First-principles data

compound	symmetry	case	theory	calculated energy gap [eV]
InAl2P2As	I-4m2	-	B1WC	2.25
WFeCoSi	F-43m	-	WC	0.00
ScInN2	P4/nmm	+0.75% biaxial strain in the (001) plane	TPSSh	1.25
SnTeSe	P1	-	HSE06 hybrid DFT	0.00